| crystal | space group | case | method | remark | density of states within about 0.2 eV of the Fermi level [states/eV per atom] | largest spin moment on one atom [μB] | largest orbital moment on one atom, in size [μB] |
|---|---|---|---|---|---|---|---|
| monoclinic AgMnO2 | C2/m | (100) in-plane biaxial strain of +2%, no out-of-plane cell relaxation | optB86b-vdW+SOC | not the ground state | 0.109 | 3.625 | 0.006 |